DFT results

| formula | space group | theory | nearest neighbours (Sc–Ag) [Å] | nearest neighbours (Zr–Ag) [Å] | nearest neighbours (Zr–Zr) [Å] |
|---|---|---|---|---|---|
| ScZr2Ag | P4mm | r²SCAN | 2.95 | 3.04 | 3.15 |